Simulation summary

r2SCAN+rVV10 run on H/Si(111) at a coverage of one H on every top-layer Si atom, etch step (*Si)GeH2(OH) + H(g) → *Si• + GeH3(OH)(g) (H• breaking the last Ge-Si back bond, from the Ge side), periodic slab with a lateral area of 1.15 nm² (remark: not checked against measurements) finished: adsorption energy before reaction (negative if bound) = -0.10 eV, reaction energy (from the separated reactants to the separated products) = -0.79 eV, reaction energy (from the separated reactants to the adsorbed products, before desorption) = -1.06 eV, desorption energy of the gaseous product = 0.26 eV
HSE run on an O vacancy near the interface of amorphous Y2O3 on amorphous SiO2, 2.7 Å into the amorphous Y2O3 from interface 1, at a site bonded to 4 Y (remark: one site in one model; this method missed its lab check) finished: isotropic Y-89 hyperfine coupling of the atom with the most spin (charge state -1) = -63.9 MHz